Simulation summary

Calculations on Rb4Pb3P4S15 in P1 with r2SCAN meta-GGA yield a mass per unit volume of 3.36 g/cm3, a decomposition energy (negative if stable) of 47 meV atom⁻¹ and an energy of cohesion of 3.45 eV per atom.

With r2SCAN meta-GGA, we obtain for rhombohedral PdCuNaBr₆ in R3 a mass per unit volume of 4.57 g/cm3, a decomposition energy (negative if stable) of 51 meV atom⁻¹ and an energy of cohesion of 2.55 eV per atom.

With DFT (PBEsol), we obtain for trigonal TlLi₅S₄ in P3̄m1 a mass per unit volume of 3.33 g/cm3.

In experiments on CoF2 (P42/mnm), the density is 4.5 g/cm³. Calculations on CoF2 in P42/mnm with r2SCAN+U yield a mass per unit volume of 4.59 g/cm3 and a decomposition energy (negative if stable) of -367 meV atom⁻¹.

With r2SCAN+rVV10, we obtain for tetragonal NiSr₂O₃Cl in P4/nmm a mass per unit volume of 5.02 g/cm3, a decomposition energy (negative if stable) of 5 meV atom⁻¹, an energy of cohesion of 5.08 eV per atom and an electronic DOS g(EF) of 0.17 per eV per atom.

Calculations on orthorhombic CrNa₂Se₂ in Cmc2₁ with DFT (PBE) yield a mass per unit volume of 3.54 g/cm3, a decomposition energy (negative if stable) of 128 meV atom⁻¹ and an energy of cohesion of 3.04 eV per atom.

With r2SCAN meta-GGA, we obtain for tetragonal Ni₂USi₂ in I4/mmm a mass per unit volume of 9.15 g/cm3, a decomposition energy (negative if stable) of -98 meV atom⁻¹, an energy of cohesion of 5.52 eV per atom and an electronic DOS g(EF) of 0.56 per eV per atom.

Calculations on tetragonal CuLiGe in P4̄m2 with r2SCAN meta-GGA yield a mass per unit volume of 5.65 g/cm3, a decomposition energy (negative if stable) of 17 meV atom⁻¹, an energy of cohesion of 3.34 eV per atom and an electronic DOS g(EF) of 0.24 per eV per atom.

Calculations on orthorhombic TaCaS₃ in Cmcm with r2SCAN meta-GGA yield a mass per unit volume of 4.99 g/cm3, an energy of cohesion of 5.23 eV per atom and an electronic DOS g(EF) of 0.261 per eV per atom.

Calculations on KInBi2 in I4/mmm with DFT-LDA yield a mass per unit volume of 7.68 g/cm3 and an electronic DOS g(EF) of 0.273 per eV per atom.

With r2SCAN+rVV10, we obtain for monoclinic PSI₃ in P2₁/m a mass per unit volume of 4.04 g/cm3, a decomposition energy (negative if stable) of 44 meV atom⁻¹ and an energy of cohesion of 2.26 eV per atom.

With r2SCAN meta-GGA, we obtain for rhombohedral InRbO₂ in R3̄m a mass per unit volume of 6.22 g/cm3, a decomposition energy (negative if stable) of -53 meV atom⁻¹ and an energy of cohesion of 3.94 eV per atom.

In experiments on Al2Se3 (defect wurtzite, P63mc), the density is 3.91 g/cm³. In experiments on Al2Se3 (phase not stated), the cohesive energy is 3.93 eV per atom (heats of formation). Calculations on orthorhombic aluminum selenide (Al₂Se₃) in Imm2 with r2SCAN+rVV10 yield a mass per unit volume of 3.90 g/cm3 and an energy of cohesion of 4.11 eV per atom.

Calculations on Fe2F7 in I4/mmm with r2SCAN+U yield a mass per unit volume of 3.55 g/cm3.

With r2SCAN meta-GGA, we obtain for orthorhombic CuY₂KTe₄ in Cmcm a mass per unit volume of 5.22 g/cm3, a decomposition energy (negative if stable) of 7 meV atom⁻¹ and an energy of cohesion of 4.13 eV per atom.

Calculations on monoclinic V₂SrO₄ in C2/m with DFT (PBE) yield a mass per unit volume of 4.72 g/cm3, a decomposition energy (negative if stable) of 126 meV atom⁻¹ and an energy of cohesion of 5.96 eV per atom.

With r2SCAN+rVV10, we obtain for tetragonal Fe₄TlS₄ in I4/mmm a mass per unit volume of 5.56 g/cm3, a decomposition energy (negative if stable) of 51 meV atom⁻¹, an energy of cohesion of 4.27 eV per atom and an electronic DOS g(EF) of 0.59 per eV per atom.

Calculations on A15 SnZr₃ with r2SCAN meta-GGA yield a mass per unit volume of 7.28 g/cm3, a decomposition energy (negative if stable) of 24 meV atom⁻¹, an energy of cohesion of 5.48 eV per atom and an electronic DOS g(EF) of 1.00 per eV per atom.

With r2SCAN meta-GGA, we obtain for monoclinic Al₂CdSeS₃ in P2₁ a mass per unit volume of 3.44 g/cm3, a decomposition energy (negative if stable) of 3 meV atom⁻¹ and an energy of cohesion of 3.92 eV per atom.

Calculations on trigonal Fe₂SrO₄ in P3̄1m with r2SCAN meta-GGA yield a mass per unit volume of 4.32 g/cm3, a decomposition energy (negative if stable) of 21 meV atom⁻¹ and an energy of cohesion of 5.36 eV per atom.

Calculations on cubic NaRb₃O in Pm3̄m with r2SCAN meta-GGA yield a mass per unit volume of 2.46 g/cm3, a decomposition energy (negative if stable) of 207 meV atom⁻¹ and an energy of cohesion of 1.77 eV per atom.

Experimentally, NaBe4SbO7 (swedenborgite, P63mc) has a density of 4.285 g/cm³. With r2SCAN meta-GGA, we obtain for NaBe4SbO7 in F-43m a mass per unit volume of 4.29 g/cm3, a decomposition energy (negative if stable) of -23 meV atom⁻¹ and an energy of cohesion of 5.52 eV per atom.

Calculations on monoclinic LiAlC₂O₆ in C2/c with r2SCAN+rVV10 yield a mass per unit volume of 2.85 g/cm3, a decomposition energy (negative if stable) of 42 meV atom⁻¹ and an energy of cohesion of 5.89 eV per atom.

Calculations on triclinic Be₇Se₂Br₁₀ in P1 with DFT (PBE) yield a mass per unit volume of 3.31 g/cm3, a decomposition energy (negative if stable) of 35 meV atom⁻¹ and an energy of cohesion of 3.33 eV per atom.

In the lab, NaMnCl3 (R-3) shows a density of 2.62 g/cm³ (ilmenite type, 293 K, immersion in toluene). With r2SCAN+rVV10, we obtain for NaMnCl3 in R-3 a mass per unit volume of 2.70 g/cm3, a decomposition energy (negative if stable) of 5 meV atom⁻¹ and an energy of cohesion of 3.56 eV per atom.

With r2SCAN meta-GGA, we obtain for monoclinic Pd₂AsSe₃ in P2₁ a mass per unit volume of 7.34 g/cm3, a decomposition energy (negative if stable) of 25 meV atom⁻¹, an energy of cohesion of 3.44 eV per atom and an electronic DOS g(EF) of 0.47 per eV per atom.

With DFT (PBE), we obtain for tetragonal RhLaGe in P4/nmm a mass per unit volume of 7.96 g/cm3, an energy of cohesion of 5.32 eV per atom and an electronic DOS g(EF) of 0.35 per eV per atom.

Calculations on triclinic (C₄H₈S₂)(Br₂) in P1̄ with r2SCAN+D4 yield a mass per unit volume of 2.21 g/cm3.

Measurements on CdO (rock-salt, Fm-3m) find a density of 8.2 g/cm³. Measurements on CdO (rocksalt, Fm-3m) find a cohesive energy of 3.2 eV per atom. With r2SCAN+rVV10, we obtain for CdO in P63/mmc a mass per unit volume of 7.04 g/cm3 and an energy of cohesion of 3.33 eV per atom.

With r2SCAN meta-GGA, we obtain for hexagonal CuTi₆Ge₂ in P6̄2m a mass per unit volume of 5.74 g/cm3, an energy of cohesion of 4.86 eV per atom and an electronic DOS g(EF) of 0.839 per eV per atom.

Calculations on monoclinic CuGaO₅P in C2/m with r2SCAN meta-GGA yield a mass per unit volume of 4.37 g/cm3, a decomposition energy (negative if stable) of 21 meV atom⁻¹ and an energy of cohesion of 4.94 eV per atom.

With r2SCAN+U+rVV10, we obtain for monoclinic VSnCl₈ in P2/m a mass per unit volume of 3.05 g/cm3 and a decomposition energy (negative if stable) of 9 meV atom⁻¹.